Simulation summary

| crystal | space group | system | method | calculated E_g (direct) [eV] | lab value |
|---|---|---|---|---|---|
| tetragonal CuOSeY | P4/nmm | under 7.5 GPa | DFT (PBEsol) | 1.656 | CuOSeY (P4/nmm) at ambient pressure: optical gap = 2.58 eV (polycrystal, bulk) |